DFT results

compound, symmetry, system, functional, result
orthorhombic W₂MoSe₉, Cmmm, -, PET-MAD-S 1.6 (machine-learned potential), bulk modulus K 64 GPa
hexagonal LaCu₃Pt₂, P6/mmm, "[11̄00] axis strained by +1.6%, remaining dimensions unchanged", vdW-DF2, DOS within ~0.2 eV of EF 0.274 states/eV per atom